Computed values

[G0W0 from r2SCAN] BaKO6PbTa (space group F-43m): G0W0 Fermi surface complexity factor for electrons = 2.9, G0W0 electron effective mass along the lightest direction = 0.30 mₑ, electron effective mass m* from one-shot GW along the axis of largest mass = 0.30 mₑ, assured electron complexity factor (G0W0) = 2.9, assured G0W0 electron DOS effective mass = 0.61 mₑ
[G0W0 from r2SCAN] 2H-WTe2 (space group P63/mmc): G0W0 Fermi surface complexity factor for electrons = 6.8, G0W0 electron effective mass along the lightest direction = 0.42 mₑ, electron effective mass m* from one-shot GW along the axis of largest mass = 0.67 mₑ, assured electron complexity factor (G0W0) = 5.6, assured G0W0 electron DOS effective mass = 1.52 mₑ
[G0W0 from r2SCAN] TlBa2NbO6 (space group R-3m): G0W0 Fermi surface complexity factor for electrons = 2.9, G0W0 electron effective mass along the lightest direction = 0.52 mₑ, electron effective mass m* from one-shot GW along the axis of largest mass = 0.57 mₑ, assured electron complexity factor (G0W0) = 2.9, assured G0W0 electron DOS effective mass = 1.12 mₑ
[G0W0 from r2SCAN] SeTeW (space group P-3m1): G0W0 Fermi surface complexity factor for electrons = 5.9, G0W0 electron effective mass along the lightest direction = 0.51 mₑ, electron effective mass m* from one-shot GW along the axis of largest mass = 0.60 mₑ, assured electron complexity factor (G0W0) = 5.9, assured G0W0 electron DOS effective mass = 1.75 mₑ
[G0W0 from r2SCAN] CdNa4P2 (space group Pmn21): G0W0 Fermi surface complexity factor for electrons = 1, G0W0 electron effective mass along the lightest direction = 0.12 mₑ, electron effective mass m* from one-shot GW along the axis of largest mass = 0.24 mₑ, assured electron complexity factor (G0W0) = 1, assured G0W0 electron DOS effective mass = 0.15 mₑ
[G0W0 from r2SCAN] O5V2 (space group P6/mmm): G0W0 Fermi surface complexity factor for electrons = 10.3, G0W0 electron effective mass along the lightest direction = 0.27 mₑ, electron effective mass m* from one-shot GW along the axis of largest mass = 25.95 mₑ, assured electron complexity factor (G0W0) = 5.6, assured G0W0 electron DOS effective mass = 2.17 mₑ